First-principles data

We ran DFT (PBEsol) on NiYKCl6 (space group #149) and found that its density is 2.652 g/cm³, its mean distance to the nearest neighbour is 2.493 Å, its lattice constant a is 6.465 Å, its lattice constant c is 6.908 Å and its mean distance from the Ni site to its 6 nearest neighbours is 2.385 Å. We ran r2SCAN meta-GGA on W7Al (space group #123) and found that its density is 17.27 g/cm³, its mean distance to the nearest neighbour is 2.730 Å, its lattice constant a is 4.448 Å, its lattice constant c is 6.386 Å and its mean distance from the Al site to its 8 nearest neighbours is 2.753 Å. When BaBiTe2F (space group C2/m) is calculated with r2SCAN+D3(BJ), the density is 6.480 g/cm³, the mean distance to the nearest neighbour is 2.799 Å, the lattice constant a is 6.379 Å, the lattice constant b is 6.302 Å, the lattice constant c is 15.83 Å and the β of the conventional cell is 91.89 °. When Al4AgPtSc2 (space group #38) is calculated with r2SCAN meta-GGA, the density is 5.921 g/cm³, the mean distance to the nearest neighbour is 2.613 Å, the lattice constant a is 6.695 Å, the lattice constant b is 4.247 Å, the lattice constant c is 9.878 Å and the mean distance from the Pt site to its 9 nearest neighbours is 2.699 Å. We ran rVV10 on Zn2CuPdEu4 (space group #187) and found that its density is 6.580 g/cm³, its mean distance to the nearest neighbour is 2.857 Å, its lattice constant a is 4.409 Å, its lattice constant c is 13.62 Å and its mean distance from the Eu site to its 6 nearest neighbours is 3.169 Å. We ran DFT (PBEsol) on NiCoAg5Fe3 (space group #6) and found that its density is 9.806 g/cm³, its mean distance to the nearest neighbour is 2.613 Å, its lattice constant a is 5.919 Å, its lattice constant b is 3.960 Å, its lattice constant c is 5.956 Å and its β of the conventional cell is 90.05 °. We ran DFT (PBEsol) on Li5HCl4 (space group #139) and found that its density is 1.952 g/cm³, its mean distance to the nearest neighbour is 2.305 Å, its lattice constant a is 3.506 Å, its lattice constant c is 24.56 Å and its mean distance from the Li site to its 6 nearest neighbours is 2.475 Å. When CaO6Br2 (space group C2/c) is calculated with r2SCAN meta-GGA, the density is 3.610 g/cm³, the mean distance to the nearest neighbour is 1.756 Å, the lattice constant a is 11.57 Å, the lattice constant b is 7.729 Å, the lattice constant c is 7.735 Å and the β of the conventional cell is 128.1 °. When Al2PtRh2IrMn2 (space group #82) is calculated with r2SCAN meta-GGA, the density is 11.36 g/cm³, the mean distance to the nearest neighbour is 2.606 Å, the lattice constant a is 6.044 Å and the lattice constant c is 12.12 Å. When Al2Si2O7 (space group #14) is calculated with r2SCAN meta-GGA, the density is 3.226 g/cm³, the mean distance to the nearest neighbour is 1.643 Å, the lattice constant a is 4.738 Å, the lattice constant b is 9.296 Å, the lattice constant c is 5.343 Å and the β of the conventional cell is 103.7 °. When Al2Si2O7 (metakaolinite) is measured, the density is 2.6 g/cm³ (298 K). We ran r2SCAN meta-GGA on InAu (space group #11) and found that its density is 12.17 g/cm³, its mean distance to the nearest neighbour is 2.813 Å, its lattice constant a is 6.273 Å, its lattice constant b is 3.835 Å, its lattice constant c is 7.074 Å and its β of the conventional cell is 90.00 °. When In4Fe5Mn (space group #123) is calculated with DFT (PBEsol), the density is 9.072 g/cm³, the mean distance to the nearest neighbour is 2.604 Å, the lattice constant a is 3.057 Å, the lattice constant c is 15.54 Å and the mean distance from the In site to its first shell of neighbours is 2.815 Å. When BaSb3 (space group #14) (at 4 GPa) is calculated with r2SCAN meta-GGA (remark: doubtful: the cell's symmetry or starting geometry may have kept it from a lower structure), the density is 6.628 g/cm³, the mean distance to the nearest neighbour is 3.004 Å, the shortest distance from Ba to its first shell of neighbours is 3.485 Å, the longest distance from Ba to its first shell of neighbours is 3.656 Å and the change in volume is -15.76 %. We ran DFT (PBEsol) on AlCo3Fe2 (space group #12) and found that its density is 7.871 g/cm³, its mean distance to the nearest neighbour is 2.410 Å, its lattice constant a is 8.410 Å, its lattice constant b is 3.918 Å, its lattice constant c is 4.836 Å and its β of the conventional cell is 123.4 °. We ran DFT (PBEsol) on InPt6Ni (space group #123) and found that its density is 18.68 g/cm³, its mean distance to the nearest neighbour is 2.714 Å, its lattice constant a is 3.914 Å, its lattice constant c is 7.800 Å and its mean distance from the Ni site to its 12 nearest neighbours is 2.720 Å. When Bi3S3Se2 (space group #139) is calculated with rev-vdW-DF2, the density is 7.238 g/cm³, the mean distance to the nearest neighbour is 2.718 Å, the lattice constant a is 4.297 Å, the lattice constant c is 43.79 Å and the mean distance from the Se site to its 4 nearest neighbours is 2.964 Å. When Ga2Zn2La3 (space group #12) is calculated with r2SCAN meta-GGA, the density is 6.468 g/cm³, the mean distance to the nearest neighbour is 2.863 Å, the lattice constant a is 11.14 Å, the lattice constant b is 4.626 Å, the lattice constant c is 7.118 Å and the β of the conventional cell is 105.9 °. We ran r2SCAN+rVV10 on Sn2SeTe (space group #31) and found that its density is 6.173 g/cm³, its mean distance to the nearest neighbour is 2.848 Å, its lattice constant a is 4.268 Å, its lattice constant b is 11.84 Å and its mean distance from the Sn site to its 3 nearest neighbours is 2.871 Å. We ran HSE06 hybrid DFT on Sc2YAlN4 (space group Cmm2) and found that its density is 4.665 g/cm³, its mean distance to the nearest neighbour is 2.119 Å, its lattice constant a is 4.529 Å, its lattice constant b is 13.30 Å and its lattice constant c is 9.282 Å. We ran r2SCAN meta-GGA on Ni6NAsBi2 (space group #225) and found that its density is 9.761 g/cm³, its mean distance to the nearest neighbour is 2.129 Å, its lattice constant a is 8.361 Å and its mean distance from the Ni site to its first shell of neighbours is 1.863 Å. When ZnSrF4 (space group #63) is calculated with r2SCAN meta-GGA, the density is 4.486 g/cm³, the mean distance to the nearest neighbour is 2.084 Å, the lattice constant a is 4.117 Å, the lattice constant b is 14.89 Å, the lattice constant c is 5.531 Å and the mean distance from the Zn site to its 6 nearest neighbours is 2.014 Å. When Zr3TiNb2Ge4 (space group Amm2) is calculated with r2SCAN meta-GGA, the density is 7.380 g/cm³, the mean distance to the nearest neighbour is 2.632 Å, the lattice constant a is 3.722 Å, the lattice constant b is 9.881 Å, the lattice constant c is 9.765 Å and the mean distance from the Nb site to its 4 nearest neighbours is 2.725 Å. When AgBC4N4 (silver tetracyanoborate) (space group #215) (uniaxial strain ∥ [001]: +0.8%) is calculated with HSE06 hybrid DFT, the density is 1.912 g/cm³, the mean distance to the nearest neighbour is 1.306 Å, the shortest distance from C to its first shell of neighbours is 1.151 Å, the longest distance from C to its first shell of neighbours is 1.151 Å and the mean transverse strain is -0.381 %. Experiment gives unstrained AgBC4N4 (cubic, P-43m) a density of 1.964 g/cm³ (X-ray density). We ran r2SCAN+rVV10 on InB4P3Sb2 (space group R3m) and found that its density is 4.919 g/cm³, its mean distance to the nearest neighbour is 2.076 Å, its lattice constant a is 3.587 Å, its lattice constant c is 44.95 Å and its mean distance from the Sb site to its first shell of neighbours is 2.228 Å.